According to r2SCAN + SOC + Boltzmann transport with a constant mean free path, BiPtSe (space group P213) (r2SCAN structure) (remark: not checked against measurements) has a transverse ordinary magnetoresistance Δρ/ρ_0 (three-axis mean, B × mean free path = 100 T·nm) of 1.7 %, a transverse ordinary magnetoresistance Δρ/ρ_0 (three-axis mean, B × mean free path = 1000 T·nm) of 53 %, an orbital LMR at B × MFP = 100 T nm (mean of three axes) of 0.75 % and an orbital LMR at B × MFP = 1000 T nm (mean of three axes) of 19 %.
At the r2SCAN + Boltzmann transport with a constant mean free path level, BaPtSi3 (space group I4mm) (r2SCAN structure) (remark: not checked against measurements) shows a transverse ordinary magnetoresistance Δρ/ρ_0 (three-axis mean, B × mean free path = 100 T·nm) of 1.3 %, a transverse ordinary magnetoresistance Δρ/ρ_0 (three-axis mean, B × mean free path = 1000 T·nm) of 34 %, an orbital LMR at B × MFP = 100 T nm (mean of three axes) of 0.58 % and an orbital LMR at B × MFP = 1000 T nm (mean of three axes) of 14 %.
At the r2SCAN + SOC + Boltzmann transport with a constant mean free path level, LuAl (space group Pbcm) (r2SCAN structure, axes c < a < b) (remark: not checked against measurements) shows a transverse ordinary magnetoresistance Δρ/ρ_0 (three-axis mean, B × mean free path = 100 T·nm) of 4.7 %, a transverse ordinary magnetoresistance Δρ/ρ_0 (three-axis mean, B × mean free path = 1000 T·nm) of 100 %, an orbital LMR at B × MFP = 100 T nm (mean of three axes) of 1.4 % and an orbital LMR at B × MFP = 1000 T nm (mean of three axes) of 17 %.
At the r2SCAN + SOC + Boltzmann transport with a constant mean free path level, MoAs2 (space group C2/m) (r2SCAN structure, axes b < c < a) (remark: not checked against measurements) shows a transverse ordinary magnetoresistance Δρ/ρ_0 (three-axis mean, B × mean free path = 100 T·nm) of 1.0 %, a transverse ordinary magnetoresistance Δρ/ρ_0 (three-axis mean, B × mean free path = 1000 T·nm) of 40 %, an orbital LMR at B × MFP = 100 T nm (mean of three axes) of 0.53 % and an orbital LMR at B × MFP = 1000 T nm (mean of three axes) of 18 %.
At the r2SCAN + SOC + Boltzmann transport with a constant mean free path level, Pt2Ga3 (space group P-3m1) (r2SCAN structure) (remark: not checked against measurements) shows a transverse ordinary magnetoresistance Δρ/ρ_0 (three-axis mean, B × mean free path = 100 T·nm) of 0.81 %, a transverse ordinary magnetoresistance Δρ/ρ_0 (three-axis mean, B × mean free path = 1000 T·nm) of 28 %, an orbital LMR at B × MFP = 100 T nm (mean of three axes) of 0.33 % and an orbital LMR at B × MFP = 1000 T nm (mean of three axes) of 9.0 %.
At the PBEsol + Boltzmann transport with a constant mean free path level, rutile PtO2 (space group P42/mnm) (r2SCAN structure) (remark: not checked against measurements; it has a gap, or nearly one, in some functional, so may be no metal; the lattice has imaginary phonons at 295 K in one or more functionals) shows a transverse ordinary magnetoresistance Δρ/ρ_0 (three-axis mean, B × mean free path = 100 T·nm) of 1.8 %, a transverse ordinary magnetoresistance Δρ/ρ_0 (three-axis mean, B × mean free path = 1000 T·nm) of 44 %, an orbital LMR at B × MFP = 100 T nm (mean of three axes) of 0.93 % and an orbital LMR at B × MFP = 1000 T nm (mean of three axes) of 16 %.
At the r2SCAN + Boltzmann transport with a constant mean free path level, ScPdSn (space group P-62c) (r2SCAN structure) (remark: not checked against measurements) shows a transverse ordinary magnetoresistance Δρ/ρ_0 (three-axis mean, B × mean free path = 100 T·nm) of 2.8 %, a transverse ordinary magnetoresistance Δρ/ρ_0 (three-axis mean, B × mean free path = 1000 T·nm) of 65 %, an orbital LMR at B × MFP = 100 T nm (mean of three axes) of 0.84 % and an orbital LMR at B × MFP = 1000 T nm (mean of three axes) of 16 %.
At the r2SCAN + SOC + Boltzmann transport with a constant mean free path level, BaRhIn2 (space group Cmcm) (r2SCAN structure, axes a < c < b) (remark: not checked against measurements) shows a transverse ordinary magnetoresistance Δρ/ρ_0 (three-axis mean, B × mean free path = 100 T·nm) of 2.5 %, a transverse ordinary magnetoresistance Δρ/ρ_0 (three-axis mean, B × mean free path = 1000 T·nm) of 62 %, an orbital LMR at B × MFP = 100 T nm (mean of three axes) of 0.85 % and an orbital LMR at B × MFP = 1000 T nm (mean of three axes) of 13 %.
At the HSE06 + Boltzmann transport with a constant mean free path level, LuPt2Si (space group Pnma) (r2SCAN structure, axes c < b < a) (remark: not checked against measurements) shows a transverse ordinary magnetoresistance Δρ/ρ_0 (three-axis mean, B × mean free path = 100 T·nm) of 1.9 %, a transverse ordinary magnetoresistance Δρ/ρ_0 (three-axis mean, B × mean free path = 1000 T·nm) of 45 %, an orbital LMR at B × MFP = 100 T nm (mean of three axes) of 1.4 % and an orbital LMR at B × MFP = 1000 T nm (mean of three axes) of 35 %.
At the r2SCAN + Boltzmann transport with a constant mean free path level, Au2Pb (space group Fd-3m) (r2SCAN structure) (remark: not checked against measurements) shows a transverse ordinary magnetoresistance Δρ/ρ_0 (three-axis mean, B × mean free path = 100 T·nm) of 10 %, a transverse ordinary magnetoresistance Δρ/ρ_0 (three-axis mean, B × mean free path = 1000 T·nm) of 300 %, an orbital LMR at B × MFP = 100 T nm (mean of three axes) of 2.9 % and an orbital LMR at B × MFP = 1000 T nm (mean of three axes) of 19 %.
At the PBEsol + Boltzmann transport with a constant mean free path level, TaTe4 (space group P4/mcc) (r2SCAN structure) (remark: not checked against measurements; without dispersion, so weakly bound layers or chains may lie too far apart) shows a transverse ordinary magnetoresistance Δρ/ρ_0 (three-axis mean, B × mean free path = 100 T·nm) of 1.7 %, a transverse ordinary magnetoresistance Δρ/ρ_0 (three-axis mean, B × mean free path = 1000 T·nm) of 42 %, an orbital LMR at B × MFP = 100 T nm (mean of three axes) of 0.83 % and an orbital LMR at B × MFP = 1000 T nm (mean of three axes) of 21 %.
According to r2SCAN + Boltzmann transport with a constant mean free path, LuOs2Si2 (space group I4/mmm) (r2SCAN structure) (remark: not checked against measurements) has a transverse ordinary magnetoresistance Δρ/ρ_0 (three-axis mean, B × mean free path = 100 T·nm) of 0.71 %, a transverse ordinary magnetoresistance Δρ/ρ_0 (three-axis mean, B × mean free path = 1000 T·nm) of 21 %, an orbital LMR at B × MFP = 100 T nm (mean of three axes) of 0.29 % and an orbital LMR at B × MFP = 1000 T nm (mean of three axes) of 8.8 %.
At the LAK + Boltzmann transport with a constant mean free path level, rock-salt YTe (r2SCAN structure) (remark: not checked against measurements; without dispersion, so weakly bound layers or chains may lie too far apart; the lattice has imaginary phonons at 295 K in one or more functionals) shows a transverse ordinary magnetoresistance Δρ/ρ_0 (three-axis mean, B × mean free path = 100 T·nm) of 0.89 %, a transverse ordinary magnetoresistance Δρ/ρ_0 (three-axis mean, B × mean free path = 1000 T·nm) of 14 %, an orbital LMR at B × MFP = 100 T nm (mean of three axes) of 0.59 % and an orbital LMR at B × MFP = 1000 T nm (mean of three axes) of 4.0 %.
According to LAK + Boltzmann transport with a constant mean free path, Hf2Al3 (space group Fdd2) (r2SCAN structure, axes c < a < b) (remark: not checked against measurements) has a transverse ordinary magnetoresistance Δρ/ρ_0 (three-axis mean, B × mean free path = 100 T·nm) of 1.6 %, a transverse ordinary magnetoresistance Δρ/ρ_0 (three-axis mean, B × mean free path = 1000 T·nm) of 44 %, an orbital LMR at B × MFP = 100 T nm (mean of three axes) of 0.59 % and an orbital LMR at B × MFP = 1000 T nm (mean of three axes) of 16 %.
According to r2SCAN + Boltzmann transport with a constant mean free path, LaGaBi2 (space group P6/mmm) (r2SCAN structure) (remark: not checked against measurements; without dispersion, so weakly bound layers or chains may lie too far apart) has a transverse ordinary magnetoresistance Δρ/ρ_0 (three-axis mean, B × mean free path = 100 T·nm) of 11 %, a transverse ordinary magnetoresistance Δρ/ρ_0 (three-axis mean, B × mean free path = 1000 T·nm) of 190 %, an orbital LMR at B × MFP = 100 T nm (mean of three axes) of 6.0 % and an orbital LMR at B × MFP = 1000 T nm (mean of three axes) of 65 %.
According to HSE06 + Boltzmann transport with a constant mean free path, hcp Hf (space group P63/mmc) (r2SCAN structure) (remark: not checked against measurements) has a transverse ordinary magnetoresistance Δρ/ρ_0 (three-axis mean, B × mean free path = 100 T·nm) of 0.28 %, a transverse ordinary magnetoresistance Δρ/ρ_0 (three-axis mean, B × mean free path = 1000 T·nm) of 18 %, an orbital LMR at B × MFP = 100 T nm (mean of three axes) of 0.047 % and an orbital LMR at B × MFP = 1000 T nm (mean of three axes) of 1.1 %.
According to HSE06 + Boltzmann transport with a constant mean free path, orthorhombic PdSn (r2SCAN structure, axes b < a < c) (remark: not checked against measurements) has a transverse ordinary magnetoresistance Δρ/ρ_0 (three-axis mean, B × mean free path = 100 T·nm) of 1.6 %, a transverse ordinary magnetoresistance Δρ/ρ_0 (three-axis mean, B × mean free path = 1000 T·nm) of 33 %, an orbital LMR at B × MFP = 100 T nm (mean of three axes) of 0.49 % and an orbital LMR at B × MFP = 1000 T nm (mean of three axes) of 10 %.
At the r2SCAN + Boltzmann transport with a constant mean free path level, YCBr (space group C2/m) (r2SCAN structure, axes b < a < c) (remark: not checked against measurements; without dispersion, so weakly bound layers or chains may lie too far apart) shows a transverse ordinary magnetoresistance Δρ/ρ_0 (three-axis mean, B × mean free path = 100 T·nm) of 0.76 %, a transverse ordinary magnetoresistance Δρ/ρ_0 (three-axis mean, B × mean free path = 1000 T·nm) of 39 %, an orbital LMR at B × MFP = 100 T nm (mean of three axes) of 0.49 % and an orbital LMR at B × MFP = 1000 T nm (mean of three axes) of 19 %.
At the r2SCAN + SOC + Boltzmann transport with a constant mean free path level, Y2Ni2In (space group P4/mbm) (r2SCAN structure) (remark: not checked against measurements) shows a transverse ordinary magnetoresistance Δρ/ρ_0 (three-axis mean, B × mean free path = 100 T·nm) of 3.8 %, a transverse ordinary magnetoresistance Δρ/ρ_0 (three-axis mean, B × mean free path = 1000 T·nm) of 74 %, an orbital LMR at B × MFP = 100 T nm (mean of three axes) of 0.94 % and an orbital LMR at B × MFP = 1000 T nm (mean of three axes) of 11 %.
At the LAK + Boltzmann transport with a constant mean free path level, LuNiSn4 (space group Cmmm) (r2SCAN structure, axes a < c < b) (remark: not checked against measurements) shows a transverse ordinary magnetoresistance Δρ/ρ_0 (three-axis mean, B × mean free path = 100 T·nm) of 6.1 %, a transverse ordinary magnetoresistance Δρ/ρ_0 (three-axis mean, B × mean free path = 1000 T·nm) of 110 %, an orbital LMR at B × MFP = 100 T nm (mean of three axes) of 2.7 % and an orbital LMR at B × MFP = 1000 T nm (mean of three axes) of 28 %.
At the r2SCAN + SOC + Boltzmann transport with a constant mean free path level, rock-salt ScSb (space group Fm-3m) (r2SCAN structure) (remark: not checked against measurements; without dispersion, so weakly bound layers or chains may lie too far apart) shows a transverse ordinary magnetoresistance Δρ/ρ_0 (three-axis mean, B × mean free path = 100 T·nm) of 1.1 %, a transverse ordinary magnetoresistance Δρ/ρ_0 (three-axis mean, B × mean free path = 1000 T·nm) of 69 %, an orbital LMR at B × MFP = 100 T nm (mean of three axes) of 0.060 % and an orbital LMR at B × MFP = 1000 T nm (mean of three axes) of 1.5 %.
At the HSE06 + Boltzmann transport with a constant mean free path level, Pd2Al (space group Pnma) (r2SCAN structure, axes b < a < c) (remark: not checked against measurements) shows a transverse ordinary magnetoresistance Δρ/ρ_0 (three-axis mean, B × mean free path = 100 T·nm) of 1.7 %, a transverse ordinary magnetoresistance Δρ/ρ_0 (three-axis mean, B × mean free path = 1000 T·nm) of 41 %, an orbital LMR at B × MFP = 100 T nm (mean of three axes) of 1.1 % and an orbital LMR at B × MFP = 1000 T nm (mean of three axes) of 23 %.
According to r2SCAN + Boltzmann transport with a constant mean free path, YRh3Si2 (space group Imma) (r2SCAN structure, axes c < a < b) (remark: not checked against measurements) has a transverse ordinary magnetoresistance Δρ/ρ_0 (three-axis mean, B × mean free path = 100 T·nm) of 2.2 %, a transverse ordinary magnetoresistance Δρ/ρ_0 (three-axis mean, B × mean free path = 1000 T·nm) of 70 %, an orbital LMR at B × MFP = 100 T nm (mean of three axes) of 0.81 % and an orbital LMR at B × MFP = 1000 T nm (mean of three axes) of 14 %.
According to r2SCAN + Boltzmann transport with a constant mean free path, B20 PtGa (r2SCAN structure) (remark: not checked against measurements) has a transverse ordinary magnetoresistance Δρ/ρ_0 (three-axis mean, B × mean free path = 100 T·nm) of 1.7 %, a transverse ordinary magnetoresistance Δρ/ρ_0 (three-axis mean, B × mean free path = 1000 T·nm) of 76 %, an orbital LMR at B × MFP = 100 T nm (mean of three axes) of 0.36 % and an orbital LMR at B × MFP = 1000 T nm (mean of three axes) of 9.2 %.